## NH2 adsorbed on a bare IrO2(110) slab, molecular adsorption, coverage 0.83 nm⁻²
rev-vdW-DF2 results
remark: the thin slab distorts
length of the shortest adsorbate-to-surface N-Ir bond: 1.90 Å